First-principles data

Task: estimate the LDA result for SrLaSi<sub>4</sub> [P2/c].
Answer: enthalpy of formation -0.59 eV/atom

Q: What does PBE give for Ga<sub>4</sub>SbP<sub>3</sub> [P-43m]?
A: The atomic volume is 23.0 Å³ per atom.

Q: What does PBE give for a Pb substitutional on In (4-fold site) in InGaS<sub>3</sub> [P1] (1-in-6 replacement) (remark: doubtful: the moment doesn't fit the electron count, so bands are partly filled on this k-mesh)?
A: The net spin magnetic moment per cell is 0.667 μB and the largest local magnetic moment (spin contribution) is 0.126 μB.

Q: What does PBEsol give for a (1 1 0) slab of face-centered cubic Ti (14.3-Å-thick slab)?
A: The N(E) within ~0.2 eV of E<sub>F</sub> is 1.588 states/eV per atom.

Task: estimate the PET-OMat-S (machine-learned potential) result for a (11-20) slab of CdZnO<sub>2</sub> [R3m] (8.4-Å-thick slab).
Answer: γ<sub>surf</sub> 0.63 J/m^2

Task: estimate the rev-vdW-DF2 result for a neutral Sb vacancy (site 2 of 2) in PtGeSb2Te5 [P3m1] (36-atom cell).
Answer: N(E) within ~0.4 eV of E<sub>F</sub> 0.479 states/eV per atom

Task: estimate the PBEsol result for Ir<sub>4</sub>AlGa<sub>3</sub> [Im-3m].
Answer: compression modulus 247 GPa

Q: What does LAK give for CoNi2S4 [I41/amd]?
A: The N(E) within ~0.4 eV of E<sub>F</sub> is 0.485 states/eV per atom.

Q: What does SevenNet-0 (machine-learned potential) give for a (0 0 1) slab of iridarsenite (IrAs<sub>2</sub>) (5.7-Å-thick slab)?
A: The γ<sub>surf</sub> is 0.83 J/m^2.

Q: What does PET-MAD-S 1.6 (machine-learned potential) give for a (0 1 0) slab of AgPS<sub>3</sub> [C2/m] (10.1-Å-thick slab)?
A: The γ<sub>surf</sub> is 0.22 J/m^2.

Task: estimate the r2SCAN result for a (1 0 1) slab of SrNi<sub>2</sub>Ge<sub>2</sub> [I4/mmm] (11.5-Å-thick slab).
Answer: calculated E<sub>gap</sub> 0.00 eV
Measurements on bulk SrNi2Ge2 (ThCr2Si2 type, I4/mmm) find a band gap of 0 eV (a metal, no gap).

Task: estimate the PBEsol result for a (11-20) slab of TiTaSi<sub>2</sub> [P-6m2] (4.4-Å-thick slab).
Answer: average nearest-neighbor distance 2.549 angstrom, slab thickness between the outermost nuclei 2.574 angstrom and smallest interatomic separation 2.510 angstrom